First-principles data

Q: What does DFT (r2SCAN) give for the (11$\bar{2}$0) surface of In$_3$Cu$_2$Co$_2$Sb$_3$ (P3m1, no. 156) (4.1 Å thin film)?
A: The electronic density of states near the Fermi level (within about 0.2 eV) is 0.692 states/eV per atom.

Q: What does hybrid DFT (HSE06) give for the (001) surface of ordered Zr$_{0.5}$Ti$_{0.5}$O$_2$ (C2/m, no. 12) (14.4 Å thin film)?
A: The electron affinity is 3.1 eV.

Task: estimate the SCAN result for the $\mathrm{Mg_{Sn}}^{0}$ defect in MgIn$_2$SnO$_6$ (R3, no. 146) (pure-element reservoirs, 40-atom supercell) (remark: doubtful: it includes the strain energy of another functional's geometry).
Answer: formation enthalpy 2.4 eV

Task: estimate the HSEsol result for the (010) surface of TiVO$_4$ (Imm2, no. 44) (9.4 Å thin film).
Answer: ionisation energy 5.7 eV